{"formula": "hydroxylated (-111) face of monoclinic-phase HfO2 bearing 2.3 terminal and 2.3 bridging OH groups per square nanometer", "case": "surface O atom (bonded to 2 Hf; accepting an H bond from N; 0.7 Å below the adsorbate-free surface's top heavy atom) beside reacted Ta(NtBu)(NEt2)3 (turned into C16H40N4Ta (with H from the slab, on O)), surface coverage 0.57 nm⁻²", "xc": "r2SCAN+rVV10", "remark": "other products may be lower", "shortest bond length O-Hf [Å]": 1.97, "longest bond length O-Hf [Å]": 2.02, "hydrogen-bond length from H to its acceptor (accepted from N) [Å]": 1.68}